Calculated properties

GaO3Y (#221), in the LaGaO3 lattice | HSE06 | mean distance to the nearest neighbour: 2.097 Å | mean distance from the Y site to its 12 nearest neighbours: 2.739 Å
CuZn5 (#65) | PBEsol | reflectance at 589 nm: 84.91 % | refractive index at 589 nm: 1.352 | extinction coefficient at 589 nm: 5.505 | refractive index at 193 nm: 0.426 | extinction coefficient at 193 nm: 1.943
CNb2Ta (#65) | PET-OMat-S (machine-learned potential) | volume: 15 Å³/atom
PbZnS2 (P4/mmm), on the lattice of PbZnSe2 | r2SCAN | computed band gap: 0.0 eV
Al4Co3Rh (#123) | r2SCAN | density of states within about 0.2 eV of the Fermi level: 0.434 states/eV per atom
CrIn2Ir2NiTi2 (#115) | PET-OMat-S (machine-learned potential) | elastic constant C44: 80.81 GPa | Poisson's ratio (Hill average): 0.368 | longitudinal speed of sound in a polycrystal: 4.022 km/s | transverse speed of sound in a polycrystal: 1.837 km/s | elastic Debye temperature: 246.6 K
CaB2F8 (P-3m1) | r2SCAN+rVV10 | electron effective mass: 0.90 m_e
CuRu4Ta3 (#47), ε_[001] = +2%, uniaxial | PBEsol | volume: 15 Å³/atom